DFT results

Compound	Symmetry	Case	Functional	Calculated VBM–CBM gap [eV]
rhombohedral Y$_{6}$WO$_{12}$	R-3	uniaxial strain ∥ [0001]: +2.4%, transverse dimensions constant	DD-RSH-CAM	6.08